Calculated properties

Calculations on a single Mn atom adsorbed on Mo(110) at a biaxial strain of −3% with r2SCAN+rVV10 yield a distance to the closest Mo atom at the transition state for the easiest surface hop of 2.58 Å, a hTS of the easiest hop (zero at the clean surface's outermost atom) of 2.17 Å, a Bader charge at the saddle point for the most favorable hop of 0.31 e and an unsigned Hirshfeld spin moment of the adatom in the transition state for the easiest hop of 4.46 μB.

With PBEsol ΔSCF on r2SCAN+rVV10 geometries, we obtain for a C atom (bonded to H, O and 2 C) of intact adsorbed GaMe2(OiPr) on (101) face of alpha-cristobalite SiO2 carrying 4.9 hydroxyls per square nanometre as single silanols (0.61 nm⁻² coverage) (remark: not checked against measurements) a core-level C 1s binding-energy shift (relative to C bonded to H, O and 2 C in gaseous GaMe2(OiPr)) of 0.19 eV.

Calculations on the Zn_Ga–Mn_Ga pair in hexagonal GaN (charge +1, spin 1, about Cs symmetry, nucleus: Ga with 4 N at 1.93 to 2.03 Å, 3.2 Å from the atom with the most spin) with HSE06 hybrid DFT (remark: the isotropic part lacks core polarization) yield a ⁶⁹Ga isotropic hyperfine coupling of 24.0 MHz and a ⁶⁹Ga anisotropic hyperfine parameter b (A∥ = a + 2b) of 1.54 MHz.

Calculations on a free-standing (001) slab of tetragonal (P42/nmc) HfO2 with 6 cation layers (indexed in a 3.6 × 3.6 × 5.2 Å basis, double-sided H2O adsorption, 4 per side per 25 Å² cell) with r2SCAN+rVV10 (remark: the same calculation in HSE06 missed its lab check; it may have no barrier to the lower form; some molecules are loosely bound and turn easily; sensitive to the arrangement of H; only metastable; the k-mesh can miss a band edge) yield a mean bulk-based ionization potential (IP) of the top and bottom surfaces of 7.54 eV.

Calculations on a-Ru50Mo50 (liquid-quenched, without atomic vibrations) with PBEsol + Kubo-Greenwood (remark: the same calculation in r2SCAN missed its lab check on glasses; a learned potential made the glass) yield a residual resistivity ρ0 of 101 μΩ·cm.

Calculations on gaseous SbH2(SMe) (name: dihydrido(methanethiolato)antimony) with binary-encounter-Bethe (BEB) theory on G0W0 levels//ωB97X-D3(BJ) (remark: not checked against measurements) yield a total cross section for ionization by electron impact at 70 eV of 13.0 Å², a total cross section for ionization by electron impact at 100 eV of 12.0 Å², a total cross section for ionization by electron impact at 200 eV of 8.87 Å², a total cross section for ionization by electron impact at 500 eV of 4.92 Å² and a total cross section for ionization by electron impact at 1000 eV of 2.91 Å².

With DFT (PBEsol), we obtain for the band of the C-C stretch of CH3 bonded to C (mixed with the rock of CH3 bonded to C; antisymmetric N-C stretch of CH2 bonded to C and N; the higher in wavenumber of 2 such; one mode per cell) at the reacting site before the step O-H* + O-SiH2(NEt2)* → (O)2SiH2* + HNEt2 (earlier: SiH2(NEt2)2 binds at O-H and loses NEt2 as HNEt2) on amorphous InGaZnO4 surface with 6.9 OH groups per nm² (cell area 1.2 nm²) (remark: such values missed their lab check in r2SCAN+rVV10; one small patch, and a learned potential made the glass) a harmonic frequency of 1053 1/cm.

With transition-state theory on rev-vdW-DF2//r2SCAN+rVV10, we obtain for the ligand transfer F* + HI → I* + HF, which hands I to the added Zr atom (originally bonded to 6 F) on β-ZrF4(100) slab with one ZrF4 unit added (1.54 nm² surface cell) (remark: r2SCAN+rVV10 missed its lab check on barriers; the products lie above the transition state) a log10 of the gas-surface reaction rate per open site in s⁻¹ at 1 Torr and 150 °C, gas phase as the initial state of 0.5, a log10 of the gas-surface reaction rate per open site in s⁻¹ at 1 Torr and 250 °C, gas phase as the initial state of 0.8, a log10 of the gas-surface reaction rate per open site in s⁻¹ at 1 Torr and 350 °C, gas phase as the initial state of 1.0, a log10 of the rate constant (s⁻¹) from the adsorbed state at 150 °C of 8.3, a log10 of the rate constant (s⁻¹) from the adsorbed state at 250 °C of 9.0 and a log10 of the rate constant (s⁻¹) from the adsorbed state at 350 °C of 9.5.

With LAK on r2SCAN geometries, we obtain for an O atom (neighbours Ga at 1.86 Å (which has 4 O), Ga at 1.93 Å (4 O), In at 2.15 Å (5 O); 2.95 Å from the defect) at an O vacancy with one H 3.2 Å away (charge 0; as H on metal; the missing O was bonded to 1 In and 2 Ga; the metals nearest to the vacant site are In at 1.6 Å, Ga at 2.0 Å, Ga at 2.7 Å, Ga at 3.5 Å and In at 3.7 Å) in amorphous In-Ga oxide (In:Ga = 1:1) (remark: not checked against measurements; a learned potential made the glass; this form is never the stable one in HSE06) a ¹⁷O Fermi contact term of -47.6 MHz, a principal ¹⁷O hyperfine coupling constant of smallest magnitude of -36.6 MHz, an intermediate-magnitude principal component of the oxygen-17 hyperfine interaction of -36.7 MHz and a principal value of A(¹⁷O) with the largest magnitude of -69.5 MHz.

Calculations on the F_i–S_Ge pair in diamond-cubic Ge (at the measured lattice, charge -1, atom: S with 2 Ge at 2.28 Å and 1 F at 2.78 Å, part of the defect) with HSE06 ΔSCF on r2SCAN geometries (remark: such values missed their lab check, which had only other elements; one k-point can split like atoms by about 0.3 eV) yield a S 2p XPS chemical shift vs. S on the Ge site (q = 0) of -1.02 eV.

With rev-vdW-DF2, we obtain for the band of the antisymmetric deformation of CH3 bonded to two Rh (the lower in wavenumber of 2 such; one mode per cell) at the reacting site after the step OMe* → O* + CH3* (earlier: OMe is adsorbed alone) on clean Rh(111) surface (cell area 1.0 nm²) (remark: not checked against measurements; the product may have lower forms) a surface-normal component of the infrared intensity per cell of 0.5 km/mol.

With RPBE on rescaled r2SCAN geometries, we obtain for a self-supporting film (orientation (001), thickness 2.85 nm) of P1 Ta1 (space group I41md, tetragonal) (thickness: 20 atomic layers, termination: asymmetric (Ta on top), temperature: 300 K, transport axis: in-plane <100> with the higher conductance) (remark: not checked against measurements; functionals differ widely on its moments) a ballistic conductance per unit width for a Fermi level shift of -0.2 eV of 14.4 G₀/nm, a ballistic conductance per unit width for a Fermi level shift of -0.1 eV of 12.0 G₀/nm, a ballistic conductance per unit width for a Fermi level shift of +0.1 eV of 7.80 G₀/nm and a ballistic conductance per unit width for a Fermi level shift of +0.2 eV of 6.92 G₀/nm.

With r2SCAN meta-GGA, we obtain for an excess oxygen atom in a-Ti35Si22N43 (averaged over models, preferred site half filled, in equilibrium with ³O2 as an ideal gas) (remark: not checked against measurements; a most stable site has a host atom moved to another place, and a lower one may have been missed; a site's energy may be too low, if the glass itself settled; a cell of the glass isn't fully settled; a learned potential made the glass) a log₁₀(P_gas/1 bar) at T = 25 °C of -143.2, a log₁₀(P_gas/1 bar) at T = 100 °C of -112.5 and a log₁₀(P_gas/1 bar) at T = 400 °C of -58.2.

With r2SCAN on HSE06 geometries, we obtain for Al_Si in zircon (ZrSiO4) (charge 0, spin 1/2, about Cs symmetry, nucleus: O with 1 Al at 1.82 Å and 2 Zr at 2.22 to 2.36 Å, with the most spin) (remark: a lower, rearranged state exists) a CQ(¹⁷O) of -11.5 MHz and a Voronoi atomic spin population ρ of 0.692 electrons.

With HSE06 ΔSCF, we obtain for an N atom (bonded to 3 Ga at 1.93 to 1.98 Å and 1 Ge at 1.99 Å; bonded to the added Ge; 1.4 Å into the GaN from the interface at the Ga face (0001) of GaN) at a Ga dangling bond (backed by three N) with Ge in place of the Ga (charge 0; 0.4 Å into the GaN from the interface at the Ga face (0001) of GaN) in a stack of SiO2 on the polar faces of GaN (remark: atoms' shifts narrowly missed their lab check; one small model of the interface) a ΔBE(N 1s) vs. the interior average of defect-free GaN of -0.45 eV.

Calculations on a free-standing 2.8 nm thick (001) film of Al3Zr (space group I4/mmm) (D023 structure, 19 atomic layers, both faces Al-terminated and cut 2.14 Å above the next Al/Zr layer) with r2SCAN meta-GGA (remark: not checked against measurements) yield an energy per atom relative to the bulk crystal at 0 K (excess atoms referenced to Al metal) of 0.109 eV/atom and an E_excess/A_nominal at 0 K (surplus atoms vs. metallic Al) of 1.42 J m⁻².